DFT results

Ga2W3Nb3 (space group R32) by DFT-PBEsol => theoretical bandgap 0.00 eV
GeSe2 (space group I-42d), under biaxial strain of -1% in the (110) plane by DFT-r2SCAN => theoretical bandgap 1.97 eV [measured: unstrained GeSe2 (amorphous, glass): optical gap 2.24 eV (approximate)]